Mg2Cd4S3Se3 (P3m1), +1% biaxial strain in the (0001) plane by LDA => energy relative to the unstrained cell 1.545 meV/atom, mean in-plane stress, positive in tension 0.891 GPa